{"compound": "PbBi6Te10", "space_group": "R-3m, #166", "method": "r2SCAN+rVV10", "heat capacity at constant volume (50 K) [J/(mol K)]": 272, "heat capacity at constant volume (100 K) [J/(mol K)]": 374, "heat capacity at constant volume (200 K) [J/(mol K)]": 411, "heat capacity at constant volume (298 K) [J/(mol K)]": 418, "heat capacity at constant volume (600 K) [J/(mol K)]": 423, "heat capacity at constant volume (1000 K) [J/(mol K)]": 423}
{"compound": "ordered In0.75Ga0.25P", "space_group": "P-43m, #215", "system": "neutral Ga vacancy defect, Ga-rich limit", "method": "r²SCAN", "remark": "ends as P on Ga's site beside a vacancy of P", "Δμ_tot [μ_B]": 0.9}
{"compound": "chalcopyrite CdSiSb2", "system": "H interstitial defect", "method": "HSE", "(+/−) charge transition level above the VBM [eV]": 0.40, "(+/−) charge transition level below the CBM [eV]": 0.54}
{"compound": "Sr8Ir2In", "space_group": "C2/m, #12", "method": "r²SCAN", "EFG Vzz (Ir) [×10²¹ V/m²]": 4.06, "ηQ(Ir)": 0.70, "absolute value of the nuclear quadrupole coupling constant of iridium [MHz]": 80.2, "frequency of the uppermost Ir NQR line [MHz]": 43.2}
{"compound": "AgAu2Zn6", "space_group": "C2/m, #12", "system": "197Au Mössbauer parameters", "method": "r²SCAN", "Au Mössbauer ΔEQ [mm/s]": -0.72, "EFG Vzz (Au) [×10²¹ V/m²]": -6.76, "ηQ(Au)": 0.10}
{"compound": "AuSi", "space_group": "C2/m, #12", "method": "r²SCAN", "EFG Vzz (Au) [×10²¹ V/m²]": 34.4, "ηQ(Au)": 0.72, "absolute value of the nuclear quadrupole coupling constant of gold [MHz]": 455, "frequency of the uppermost Au NQR line [MHz]": 246}
{"compound": "Cs4U3S10", "space_group": "Cmcm, #63", "method": "r2SCAN+rVV10", "calculated band gap [eV]": 0.74}
{"compound": "MgHfIrPt", "space_group": "I-4m2, #119", "system": "193Ir Mössbauer parameters", "method": "r²SCAN", "Ir Mössbauer ΔEQ [mm/s]": 0.63, "EFG Vzz (Ir) [×10²¹ V/m²]": 4.08, "ηQ(Ir)": 0.00}